crystal; symmetry; case; theory; remark; net spin magnetisation per cell [Bohr magnetons]; largest local magnetic moment (spin contribution) [Bohr magnetons]
AlGaO6Sc2; Cm, monoclinic; N-on-O substitution (NO) (next to 1 Al, 1 Ga and 2 Sc), substituted fraction x = 1/24; PBE; -; 1; 0.708
Hf2O6Th; P-31m, trigonal; N-on-O substitution (NO), 16.7% N-doped; LDA; -; 1; 0.476
wurtzite CSi; -; In-on-Si substitution (InSi), substituted fraction x = 1/18; r2SCAN; doubtful: the moment doesn't fit the electron count, so bands are partly filled on this k-mesh; 0.798; 0.053
ThTi2O6; C2/c; neutral H interstitial, 36-atom cell; PBEsol; -; 1; 0.182